First-principles data

GGA-PBEsol gives Cd1 Li2 Se2 Si1 Te2 (C2, #5) a bulk modulus of 33 GPa.